First-principles data

β-Ga2O3 (C2/m, #12), S-for-O substitution adjacent to a Li-for-Ga substitution, charge -1, spin 1/2, on the Ga site with 4 O at a mean 1.84 Å and the O site with 3 Ga at a mean 1.91 Å, about Cs symmetry, nucleus: S with 2 Ga at 2.30 Å and 1 Li at 2.37 Å, part of the defect and with the most spin by HSE06 (remark: this charge is never the stable one; the isotropic part lacks core polarization) -> principal ³³S hyperfine value (smallest in size) -60.0 MHz, principal ³³S hyperfine value (middle in size) -61.4 MHz, principal ³³S hyperfine value (largest in size) 166 MHz
monoclinic HfO2, S-for-O substitution adjacent to a Nb-for-Hf substitution, charge -1, spin 1, on the O site with 3 Hf at a mean 2.08 Å, about C1 symmetry, nucleus: S with 1 Nb at 2.34 Å, 3 Hf at 2.37 to 3.06 Å and 1 O at 2.69 Å, part of the defect, 2.34 Å from the atom with the most spin by HSE06 (remark: the isotropic part lacks core polarization) -> principal ³³S hyperfine value (smallest in size) -4.61 MHz, principal ³³S hyperfine value (middle in size) -5.26 MHz, principal ³³S hyperfine value (largest in size) -7.23 MHz
α-quartz SiO2, S-for-O substitution adjacent to a Ga-for-Si substitution, charge 0, spin 1/2, about C1 symmetry, nucleus: S with 1 Si at 2.12 Å and 1 Ga at 2.34 Å, part of the defect and with the most spin by HSE06 (remark: the isotropic part lacks core polarization) -> principal ³³S hyperfine value (smallest in size) -62.1 MHz, principal ³³S hyperfine value (middle in size) -63.6 MHz, principal ³³S hyperfine value (largest in size) 186 MHz
w-AlN, Ti-for-Al substitution adjacent to a S-for-N substitution, charge +1, spin 1/2, about Cs symmetry, nucleus: S with 3 Al at 2.21 Å and 1 Ti at 2.36 Å, part of the defect, 2.36 Å from the atom with the most spin by HSE06 (remark: the isotropic part lacks core polarization) -> principal ³³S hyperfine value (smallest in size) -7.28 MHz, principal ³³S hyperfine value (middle in size) -8.19 MHz, principal ³³S hyperfine value (largest in size) -9.65 MHz